First-principles data

Compound	Case	Functional	Remark	Dopant or impurity segregation energy, bulk Mo substitutional site as zero (negative if trapped) [eV]
Sc at the Σ13 (510)[001] symmetric tilt grain boundary in bcc Mo	Mo substitutional site, 1.6 Å off the boundary plane, 1 solute/0.76 nm²	r²SCAN	this method missed its lab check	-0.06